{"formula": "polar orthorhombic (Pca21) ZrO2 with Ce on 6.25% of the cation sites", "case": "(111) thin film, in-plane biaxial strain -2%, one Zr30Ce2O64 quasirandom supercell, homogeneous ferroelectric switching with the path passing through the tetragonal polymorph", "xc": "r²SCAN+rVV10", "volume per cation site (at the transition state) [Å³]": 33.92, "calculated band gap (at the transition state) [eV]": 2.61}
{"formula": "polar orthorhombic (Pca21) ZrO2 with Al on 12.5% of the cation sites and F on 6.25% of the anion sites", "case": "stress-free, one quasi-random Zr28Al4O60F4 cell", "xc": "r²SCAN+rVV10", "remark": "the polar phase is strongly distorted; a more distorted form of the stress-free polar phase is lower", "mean Bader charge of Al [e]": 2.60, "mean Bader charge of Zr [e]": 2.69, "mean Bader charge of O [e]": -1.37, "mean Bader charge of F [e]": -0.86}
{"formula": "an antiparallel bilayer of CdBr2 on InSe in AbbA BaC stacking", "case": "sites lettered from the bottom, anions in capitals, strained to a common lattice", "xc": "LDA", "remark": "not checked against measurements", "valence band maximum relative to the vacuum above [eV]": -6.079, "conduction band minimum relative to the vacuum above [eV]": -4.478}
{"formula": "Si3Ge:Te (P-4m2, [Te] = 7.5×10²⁰ cm⁻³, 2.08% of Si sites)", "case": "ordered alloy, periodic array of neutral dopants, site beside 2 Si and 2 Ge, at the undoped r2SCAN lattice, site symmetry mm2, no spin-orbit coupling", "xc": "r²SCAN", "remark": "the same calculation in HSE06 missed its lab check; another form is close in energy, and other methods may prefer it", "calculated change in the band gap on doping (between the host-like band edges) [eV]": 0.009}
{"formula": "bare RuAl (110) substrate", "case": "C atom (bonded to O and 2 C, and to Ru of the surface) of intact adsorbed acetone, surface coverage 1.00 nm⁻²", "xc": "r²SCAN ΔSCF on r²SCAN+rVV10 geometries", "remark": "not checked against measurements", "core-level C 1s binding-energy shift (relative to C bonded to O and 2 C in gaseous acetone, after adding the adsorbate-free surface's work function) [eV]": -3.61, "initial-state part of the C 1s shift (relative to C bonded to O and 2 C in gaseous acetone, after adding the adsorbate-free surface's work function) [eV]": 0.48, "final-state (screening) part of the C 1s shift (relative to C bonded to O and 2 C in gaseous acetone, after adding the adsorbate-free surface's work function) [eV]": -4.09}
{"formula": "the gas-phase dissociative ionization e⁻ + SiF3(NH2) → SiF3⁺ + NH2 + 2 e⁻", "xc": "PBE0-D3(BJ)//ωB97X-D3(BJ)", "remark": "not checked against measurements", "thermochemical threshold energy at 0 K [eV]": 14.14}
{"formula": "the aqueous cleavage of the Si-C bond of SiF3-CH3 (a cluster model of a low-k organosilicate) by F⁻", "case": "3 further explicit waters, etchant at 1 mol/L, associative path", "xc": "PBE0-D3(BJ)/SMD//B3LYP-D4", "remark": "this method missed its lab check", "Gibbs energy barrier at 25 °C (largest rise from the reactants or any minimum reached first, even off the path) [kJ/mol]": 125.4, "log10 of the Eyring rate per bond in s⁻¹ (25 °C, 1 mol/L of etchant)": -9.2}
{"formula": "transition state of the gas-phase abstraction Ru(C2H5)Cp(CO)2 + NH2 → Ru(C2H4)Cp(CO)2 + NH3", "case": "reaction path with 2S+1 = 2", "xc": "ωB97X-D3(BJ)", "C-H distance (breaking bond) [Å]": 1.27, "C-H Mayer bond order (breaking bond)": 0.62, "N-H distance (forming bond) [Å]": 1.35, "N-H Mayer bond order (forming bond)": 0.46}
{"formula": "gas-phase DEA reaction GeBrI2 + e⁻ → GeBrI + I⁻", "xc": "ωB97M-V//ωB97X-D3(BJ)", "remark": "not checked against measurements", "thermochemical threshold energy at 0 K [eV]": -2.06}
{"formula": "gaseous IrO2I2", "case": "name: diiododioxoiridium", "xc": "ωB97M-V without VV10//ωB97X-D3(BJ)", "remark": "not checked against measurements", "mean static electronic polarizability [Å³]": 17.0}
{"formula": "amorphous oxide with a metal composition of In:Ga:Zn = 2:1:2", "case": "O atom (bonded to 2 In, 1 Ga and 1 Zn at 2.01 to 2.26 Å), melt-quench model no. 4, without defects", "xc": "HSE06 on r²SCAN geometries", "remark": "such values missed their lab check; a learned potential made the glass", "quadrupole coupling C_Q of ¹⁷O [MHz]": 2.56}
{"formula": "in-plane C_S + V_S pair in a suspended 2H-WS2 monolayer", "xc": "rev-vdW-DF2", "most stable charge with Fermi level in mid gap [e]": 0.00}
{"formula": "interstitial O in non-crystalline In-Zn oxide of metal ratio In:Zn = 2:1", "case": "at a site where it rests at charge 0 as a peroxide ion, with O bonded to In at 2.21 Å, In at 2.27 Å, In at 2.27 Å, and O bonded to In at 2.09 Å, In at 2.36 Å, In at 2.64 Å, Fermi level at the conduction band minimum, against ½O2", "xc": "HSE06 (relaxed in HSE06)", "remark": "a learned potential made the glass; not checked against measurements, and a related check on crystals missed; one site in one model", "formation energy (charge 0) [eV]": 0.97, "formation energy (charge -1) [eV]": 0.57, "formation energy (charge -2) [eV]": -0.58}
{"formula": "O-vacancy defect near the interface of an amorphous Al2O3 film on amorphous In3GaZn2O8", "case": "1.3 Å into the amorphous In3GaZn2O8 from interface 1, total charge 0, reaction: the O vacancy + H2 → 2 H on its cations", "xc": "r²SCAN+rVV10", "remark": "one path at one site in one model; not checked against measurements", "forward barrier [eV]": 0.63, "reverse barrier [eV]": 1.31, "reaction energy (final less initial state) [eV]": -0.68}
{"formula": "breaking of the Si-C bond in a cluster model of SiC or SiCO, Si(OH)3-CH(SiH3)2, through acid hydrolysis with H3O⁺ in water", "case": "reactants plus 3 explicit H2O, etchant conc. 1 M, dissociative mechanism", "xc": "ωB97M-V/SMD//B3LYP-D4", "remark": "this method missed its lab check; the change with temperature is unreliable; probably too high, as the hydronium must stay beside the bond", "Gibbs energy barrier at 80 °C (largest rise from the reactants or any minimum reached first) [kJ/mol]": 190.0, "log10 of the Eyring rate per bond in s⁻¹ (80 °C, 1 mol/L of etchant)": -15.2, "Gibbs energy barrier at 160 °C (largest rise from the reactants or any minimum reached first) [kJ/mol]": 207.0, "log10 of the Eyring rate per bond in s⁻¹ (160 °C, 1 mol/L of etchant)": -12.0}
{"formula": "gas-phase dissociative ionization e⁻ + GaMe(NHtBu) → GaMe + NHtBu⁺ (rearranged) + 2 e⁻", "xc": "PBE0-D3(BJ)//ωB97X-D3(BJ)", "remark": "not checked against measurements", "thermochemical threshold energy at 0 K [eV]": 6.81}
{"formula": "dissociative electron attachment to gas-phase PbH yielding H⁻ and Pb", "xc": "B2GP-PLYP-D3(BJ)//ωB97X-D3(BJ)", "remark": "not checked against measurements; an atom's spin-orbit lowering may be too small", "thermochemical threshold energy at 0 K [eV]": 1.36}
{"formula": "gas-phase reaction GaCl2(NEt2) → GaCl2 + NEt2", "xc": "ωB97M-V//PBE0-D3(BJ)", "remark": "not checked against measurements", "bond dissociation enthalpy at 298 K [kJ/mol]": 302.8, "Gibbs energy of reaction at 298 K and 1 bar [kJ/mol]": 247, "Gibbs energy of reaction at 500 K and 1 bar [kJ/mol]": 207, "Gibbs energy of reaction at 700 K and 1 bar [kJ/mol]": 167}
{"formula": "wurtzite AlN", "sg": "P6_3mc", "case": "molybdenum interstitial defect", "xc": "DD-RSH-CAM", "remark": "a lower state may be missing; less sure for a partly filled d or f shell; an unsure finite-size correction; the guest may have taken a host atom's site; this method missed its lab check", "transition level above valence band (+5/+4) [eV]": 0.37, "transition level below conduction band (+5/+4) [eV]": 6.03}
{"formula": "(0001) surface of α-Al2O3 with 5.1 HBr per nm² adsorbed on the clean surface", "case": "removal of one surface atom as H2O(g), cell area 1.37 nm²", "xc": "rev-vdW-DF2//r²SCAN+rVV10", "remark": "not checked against measurements; an upper bound", "removal energy (at the easiest site found, with any ligands taken from the surface) [eV]": 2.38}
{"formula": "CH3CCN(CH3)CH3 adsorbed on Al/Ni-terminated NiAl(110)", "xc": "r²SCAN+rVV10//rev-vdW-DF2", "remark": "the same calculation in rev-vdW-DF2 missed its lab check", "adsorption energy (negative if bound) [eV]": -2.55, "formation energy (against CH4(g), NH3(g) and H2(g)) [eV]": 5.44}
{"formula": "aqueous-phase [Ni(C6H15NO3)(H2O)2]2+", "case": "octahedral, triplet, ligand bound by 3 alcohol OH and 1 amine N, protonated at coordinated alcohol O ×3; ligand, in any protonation state: triethanolamine", "xc": "ωB97M-V/SMD//B3LYP-D4 with 12 explicit outer waters", "total intrinsic atomic orbital charge on the outer waters [e]": 0.47}
{"formula": "*MoO(NH3)Cl3 → *MoO(HCl)(NH2)Cl2 on β-Mo2N(001) (Mo/N termination)", "xc": "harmonic transition-state theory on rev-vdW-DF2", "remark": "this method missed its lab check on barriers", "log10 of the forward rate constant in s⁻¹ (200 °C)": -0.5, "log10 of the forward rate constant in s⁻¹ (300 °C)": 1.7, "log10 of the forward rate constant in s⁻¹ (400 °C)": 3.3, "log10 of the backward rate constant in s⁻¹ (300 °C)": 9.7}
{"formula": "scission of Ti(CH3)* into Ti(CH2)* and H* on γ-TiAl(110) terminated by Al", "xc": "rev-vdW-DF2", "remark": "this method missed its lab check; the barrier may be too low, as DFT didn't follow the whole path", "activation barrier from the adsorbed reactant [eV]": 0.79}
{"formula": "Si–H bond scission in SiF3-H by F⁻(aq)", "case": "3 extra explicit H2O, [etchant] = 1 M, associative pathway", "xc": "DLPNO-CCSD(T)/CBS//B3LYP-D4 plus ωB97M-V/SMD solvation", "remark": "this method missed its lab check", "Gibbs energy of the reactant complex relative to the separated reactants (25 °C) [kJ/mol]": 31.5, "Gibbs energy of the first intermediate relative to the separated reactants (adduct, 25 °C) [kJ/mol]": -30.6, "Gibbs energy of the second transition state relative to the separated reactants (Si-O forms, 25 °C) [kJ/mol]": -9.8, "Gibbs energy of the second intermediate relative to the separated reactants (adduct, 25 °C) [kJ/mol]": -10.9, "Gibbs energy of the third transition state relative to the separated reactants (Si-H breaks and 3 H transfers, 25 °C) [kJ/mol]": 57.7, "Gibbs energy of the product complex relative to the separated reactants (25 °C) [kJ/mol]": -119.0}
{"formula": "extra Mo atom in borosilicate glass with four B to 15 Si", "case": "q = +2, midgap Fermi level, mean over the most stable site in each supercell", "xc": "PBEsol on r²SCAN geometries", "remark": "not checked against measurements; the glass is a bond-switching model", "solution energy (against bulk Mo) [eV]": 6.56, "solution energy (against a free Mo atom) [eV]": -0.55}
{"formula": "gas-phase dissociation GaEtCl → GaEt + Cl", "xc": "B2GP-PLYP-D3(BJ)//ωB97X-D3(BJ)", "remark": "not checked against measurements", "bond dissociation energy at 0 K [eV]": 3.02}
{"formula": "SiO2 (amorphous)", "case": "reaction Si-O + NH3 → Si-NH2 + H-O of one molecule with one Si-O bond, at a typical Si–O–Si linkage of 126°, breaking bond 1.63 Å, target Si bonded to 4 O, leaving O to 2 Si", "xc": "transition-state theory on r²SCAN+rVV10", "remark": "not checked against measurements; a learned potential made the glass; other bonds change too; may be several orders of magnitude too high; includes the molecule's move from another atom, where it may react more easily; no tunnelling or back reaction", "log10 of the rate constant in s⁻¹ (once the molecule is beside the bond, 25 °C)": -19.5}
{"formula": "P2 on the mixed aluminum/iridium-terminated IrAl (110) surface", "xc": "r²SCAN+rVV10//rev-vdW-DF2", "remark": "the same calculation in rev-vdW-DF2 missed its lab check; an adsorbate's atoms are at most weakly bonded to each other", "formation energy (against PH3(g) and H2(g)) [eV]": -2.76}
{"formula": "sublimation 1/2 Zr2(C8H13O3)2(OiPr)6(s) → ZrC17H34O6(g) (C8H13O3 has SMILES CC([O-])=CC(=O)OC(C)(C)C)", "case": "molecular crystal, SG P-1, 2 f.u./primitive cell", "xc": "r²SCAN+rVV10//rev-vdW-DF2", "remark": "the same calculation in rev-vdW-DF2 missed its lab check on differences between like compounds", "static sublimation energy (no vibrations) [kJ/mol]": 192.0, "sublimation enthalpy at 298 K [kJ/mol]": 188.0}
{"formula": "LaI", "sg": "P63/mmc", "xc": "r²SCAN + Boltzmann transport with electron-phonon scattering", "remark": "this method missed its lab check; the structure isn't fully relaxed; without dispersion, so weakly bound layers or chains may lie too far apart", "phonon-limited resistivity at 295 K (along a) [μΩ cm]": 26.1, "phonon-limited resistivity at 295 K (along c) [μΩ cm]": 137, "phonon-limited resistivity at 295 K (from the conductivity's mean over directions) [μΩ cm]": 35.8, "electron mean free path at 295 K, as ρλ over the phonon-limited resistivity [nm]": 8.88}
{"formula": "non-crystalline SiC hydrogenated to 42 at.% H (cell formula Si40C44H60)", "case": "reaction Si-CH3 + HCl → Si-Cl + CH4 of one molecule with one Si-CH3 bond, at one 1.89 Å bond picked for a low product, with the attacked Si bonded to 4 C, and the leaving C to 3 H and 1 Si at angles of 104°, 109° and 122° to the bond", "xc": "r²SCAN on r²SCAN+rVV10 geometries", "remark": "not checked against measurements; the glass is a bond-switching model", "energy of the molecule beside the bond before it reacts (relative to the free gas and the empty glass) [eV]": -0.06}